Calculated properties

## ZnMg$_{4}$Se$_{5}$ in R3m, No. 160, ε_[1$\bar{1}$00] = +1.5%, uniaxial
GGA-PBEsol results
cell volume per atom: 25.5 Å3/atom

## Cd$_{2}$Mg$_{2}$SeS$_{3}$ in P1, No. 1
GGA-PBEsol results
cell volume per atom: 23.4 Å3/atom